Simulation summary

Q: What does optB88-vdW//rev-vdW-DF2 give for the reaction NH₂* → NH* + H* on Ru(0001) precovered with 5.9 NH per nm² (1.02 nm² surface supercell) (remark: the same calculation in rev-vdW-DF2 missed its lab check on clean surfaces' barriers; the layer rearranges into a lower form than its reference; counts from the reactant's rearranged layer)?
A: The energy barrier for the surface reaction from the adsorbed initial state is 1.01 eV.

Q: What does r²SCAN+rVV10//rev-vdW-DF2 give for the dissociation of adsorbed MoO₂Cl₂ into adsorbed MoO₂Cl and Cl on Mo(110) (remark: the same calculation in rev-vdW-DF2 missed its lab check; it probably has a faster way to split)?
A: The energy barrier for the surface reaction from the adsorbed initial state is 0.52 eV and the transition-state energy referenced to the vapour-phase reactant is -5.05 eV.

Task: estimate the optB88-vdW//rev-vdW-DF2 result for H₂(a) → 2 H(a) over Rh(111) predosed with O to 9.9 atoms/nm² (1.01 nm² surface supercell) (remark: the same calculation in rev-vdW-DF2 missed its lab check on clean surfaces' barriers; the layer rearranges into a higher form than its reference, and a lower one may exist; the search may have missed a lower arrangement of the layer; getting through the layer probably has a higher barrier).
Answer: energy barrier for the surface reaction from the adsorbed initial state 0.58 eV, activation barrier for the back reaction starting from separately adsorbed products 0.43 eV and transition-state energy referenced to the vapour-phase reactant 0.48 eV